Computed values

| formula | case | functional | lowest Wiberg bond order from W to F | highest Wiberg bond order from W to F | lowest Wiberg bond order from W to oxo | highest Wiberg bond order from W to oxo | Wiberg bond order from W to hydroxide |
|---|---|---|---|---|---|---|---|
| [WO2F3(OH)]2- in aqueous media | distorted octahedral, singlet | ωB97M-V/SMD//B3LYP-D4 with no outer waters | 0.40 | 0.52 | 1.54 | 1.58 | 0.71 |